Calculated properties

[r2SCAN+rVV10//rev-vdW-DF2] decomposition of SiCl₃* to SiCl₂* + Cl* on Ru/Si-terminated RuSi(110) in the CsCl structure type, preloaded with 14.4 Si/nm², supercell area of 0.97 nm² (remark: the same calculation in rev-vdW-DF2 missed its lab check on clean surfaces' barriers): Ea from the adsorbed reactant = 0.66 eV
[RPBE//rev-vdW-DF2] H₂O₂ adsorbed on Rh(111) already carrying 3.0 CH₂CHCH₂ adsorbates per square nanometre, supercell area of 1.01 nm² (remark: the same calculation in rev-vdW-DF2 missed its lab check on clean surfaces): adsorbate binding energy (negative = attractive) = 0.22 eV
[HSE] near-interfacial oxygen vacancy in the HfO₂/Si(001) system, 1.1 Å into the amorphous HfO2 from interface 1, the upper (001) face of Si against HfO2, total charge 0, reaction: the O vacancy + H2 → 2 H on its cations (remark: one path at one site in one model; the bonds that change differ from those named; an end point may not be fully relaxed; more than one step, with one saddle converged; not checked against measurements): apparent reaction barrier measured from the isolated neutral site and gaseous H₂ = 1.06 eV
[optB88-vdW//rev-vdW-DF2] adlayer of MoCp on Si-terminated Mo5Si3(110), supercell area of 1.68 nm² (remark: not checked against measurements; a forced packing, past saturation): E_f per adsorbate at 6.0 nm⁻² (average, referenced to Mo(s), CH₄(g) and H₂(g)) = 6.48 eV